Calculated properties

compound & symmetry & method & remark & enthalpy of mixing ΔH_mix with respect to pure P3121 tellurium and P3121 selenium [meV/atom] \\
\hline
triclinic TeSe₂ & P1 & DFT-PBE & doubtful: the cell and its end members may not have kept one structure & -9.669 \\